First-principles data

An O atom (bonded to 3 Ga; 2.73 Å from the defect) at an O vacancy (charge 0; the missing O was bonded to 1 In, 2 Ga and 1 Zn; nearest metals In at 1.6 Å, Zn at 2.0 Å, Ga at 2.3 Å, Ga at 2.5 Å and Ga at 2.8 Å) in InGaZnO4 in the amorphous phase was studied in HSE06 on r2SCAN geometries (remark: such values missed their lab check; a learned potential made the glass), where its quadrupole coupling C_Q of ¹⁷O equals 5.80 MHz.